DFT results

Compound; Symmetry; Theory; Shear modulus of elasticity [GPa]; E [GPa]; measured
Zr3O; R32; r2SCAN+rVV10; 69; 177; -
L21 SnNbNi₂; -; LDA; 43; 122; -
BaSiO3; C2/c; r²SCAN; 34; 87; -
tricalcium aluminate; P1, No. 1; r²SCAN; 32; 84; Ca3Al2O6 (Pa-3): Young's modulus 145 GPa